Calculated properties

formula; symmetry; system; method; work function φ [eV]; observed
VWN2; Imm2; (100) surface, 4.2 Å film; PBE; 4.11; -
C54 TiSi2; Fddd, orthorhombic; (010) facet, 8.2 Å thick layer; LDA; 4.56; TiSi2 (Fddd): work function 4 eV (approximate mid-value of reported values)